First-principles data

| compound | case | theory | remark | mean bond length ⟨r⟩ of the stretching bonds [Å] |
|---|---|---|---|---|
| amorphous SiO2 with 4.1 OH per nm² | band of the O-H stretch of hydrogen-bonded OH bonded to Hf and Si (one mode per cell) at the reacting site before the step O-H* + O-HfCl3* → (O)2HfCl2* + HCl (earlier: HfCl4 binds at O-H and loses Cl as HCl), 1.5 nm² cell | rev-vdW-DF2 | one small patch, and a learned potential made the glass | 0.993 |